DFT results

1. MgF2(110), reaction Mg(N2H4)* + 2 F* → Mg vacancy + MgF2(N2H4)(g) at a top Mg atom (originally bonded to 5 F), periodic surface cell, 1.58 nm² in area: r2SCAN+rVV10 (remark: not checked against measurements) etch product desorption energy 6.95 eV
2. O2 interstitial in amorphous Ga-Zn oxide with a cation ratio of Ga:Zn = 5:1, at the edge of a void, where it stays an S = 1 O2 molecule at net charge 0, neither O attached to a metal, electron chemical potential at the CBM, O2 gas reservoir: r2SCAN meta-GGA (remark: a learned potential made the glass; not checked against measurements, and a related check on crystals missed; without dispersion; one site in one model) defect formation energy E^f[X^q] for q = 0 0.74 eV, defect formation energy E^f[X^q] for q = -1 -0.17 eV, defect formation energy E^f[X^q] for q = -2 -0.78 eV
3. amorphous HfO2 initially with 6.7 OH per nm², after 0.8 per nm² of the OH were replaced with Br, recoil ejection of HfBr from the surface, HfBr given 15.79 eV along the outward surface normal as one unit, bound by 6 Hf-O bonds, Hf 2.37 Å beneath the top atom, 1.19 nm² cell, T = 0 K, one MD run, leaving fragment counted as the kicked atoms and any ligands that stayed on them, without those that detached: r2SCAN molecular dynamics (remark: may be off, as the trajectory didn't conserve energy well; a learned potential made the glass) magnetic moment within the departing fragment's atomic spheres at 150.11 fs 0.00 μ_B, magnetic moment within the departing fragment's atomic spheres at 184.43 fs 0.00 μ_B, magnetic moment within the departing fragment's atomic spheres at 214.43 fs 0.00 μ_B, magnetic moment within the departing fragment's atomic spheres at 243.85 fs 0.00 μ_B, magnetic moment within the departing fragment's atomic spheres at 274.93 fs 0.00 μ_B
4. Si(001)-(2×1) with no spectator adsorbates around the reaction site, reaction SiH2Cl* → SiH2* + Cl* (decomposition of an adsorbed fragment; the group's Cl moves to a surface Si atom that is three or more bonds from its site, and its Si atom bonds to a surface Si atom that is two bonds from its site) at the two atoms of one dimer (Si-SiH2Cl and Ge-Cl), slab model with a 2.36 nm² lateral cell: HSE06-D3(BJ)//r2SCAN+rVV10 (remark: not checked against measurements; a state with two lone dangling bonds may have a lower, spin-polarized form; the reference surface relaxed to a lower form) reaction energy ΔE -0.47 eV